Computed values

Task: estimate the rev-vdW-DF2 result for one Sb atom on free-standing monolayer 1H-NbS2 with two S vacancies, one in each face and as close as they can be (where it lands) (remark: the same calculation in r2SCAN+rVV10 missed its lab check).
Answer: vertical distance from the sheet midplane 2.33 angstrom

Q: What does r2SCAN+rVV10 give for one Sb atom on free-standing graphene with a four-atom hole (one C and its three neighbours) (where it lands) (remark: this method missed its lab check)?
A: The vertical distance from the sheet midplane is 1.40 angstrom.

Task: estimate the r2SCAN+rVV10 result for single Ti adatom on a free-standing pristine 1T-TiS2 monolayer (at the top of the penetration barrier).
Answer: vertical distance from the sheet midplane 0.59 angstrom, Bader partial charge of titanium 1.54 e, Hirshfeld atomic spin moment, Ti 0.02 Bohr magnetons, total magnetic moment 1.97 Bohr magnetons, shortest Ti-S distance 2.29 angstrom and d_min(Ti-Ti) 2.52 angstrom

Task: estimate the r2SCAN+rVV10 result for lone gallium atom on a free-standing one-layer 1H-WS2 membrane with one vacant S column (two S atoms missing) (at its final position after adsorption) (remark: this method missed its lab check).
Answer: vertical distance from the sheet midplane 2.71 angstrom

Q: What does r2SCAN+rVV10 give for one gold atom on free-standing monolayer 1H-WSe2 with a vacancy of one tungsten and all its six selenium neighbours (at its final position after adsorption) (remark: this method missed its lab check)?
A: The vertical distance from the sheet midplane is 0.00 angstrom.

Q: What does r2SCAN+rVV10 give for one Sn atom on free-standing graphene with a hexavacancy (one ring removed) (at its final position after adsorption) (remark: this method missed its lab check)?
A: The vertical distance from the sheet midplane is 0.01 angstrom.

Q: What does r2SCAN+rVV10 give for one W atom on unsupported monolayer h-BN with a di-vacancy defect (at the top of the penetration barrier)?
A: The vertical distance from the sheet midplane is 0.00 angstrom, the Bader partial charge of tungsten is 1.30 e, the Hirshfeld atomic spin moment, W is 0.09 Bohr magnetons, the total magnetic moment is 0 Bohr magnetons, the shortest W-N distance is 1.91 angstrom and the shortest W-B distance is 2.18 angstrom.

Task: estimate the r2SCAN+rVV10 result for one Ar atom on free-standing graphene with a six-atom hole (one ring) whose 6 rim atoms each carry one H (permeation TS).
Answer: distance d from the membrane midplane 0.00 angstrom, lateral offset from the center of the defect 0.00 angstrom, AIM atomic charge q(Ar) 0.00 e, distance from the guest Ar to the nearest H atom in the sheet 2.10 angstrom, aperture expansion (mean in-plane nearest-neighbor displacement away from the guest) 0.12 angstrom and maximal single-atom displacement in the host sheet 1.17 angstrom